Calculated properties

Al$_2$CaO$_4$ (P2$_1$/m, #11) (element: Ca, temperature: 800, vacancies: 2) was studied in PET-MAD, by classical dynamics (remark: an upper limit), where its log10 Ca self-diffusivity (or upper limit) in MD simulations with a universal machine-learned force field at T = 800 K and 2% Ca-site vacancy concentration equals -6.92 cm²/s and its log10 partial ionic conductivity of calcium at 800 K with 2% of Ca sites unoccupied (MD with a universal ML force field, value or upper bound) equals -1.86 S/cm.